Calculated properties

## monoclinic BaBiO$_{3}$ in C2/m
r²SCAN results
net moment: 0.00 μB/atom